r2SCAN meta-GGA predicts that one H atom captured in an O vacancy in a-InGaZnO_x (In:Ga:Zn = 4:2:3) (charge state -1, H–In bond lengths 1.79, 2.13 and 2.30 Å, nearest H–O distance 2.56 Å) (remark: a learned potential made the glass; this method's wavenumbers just missed their lab check) has a harmonic ν_max of H of 1602 1/cm and a q_Bader(H) of -0.47 e.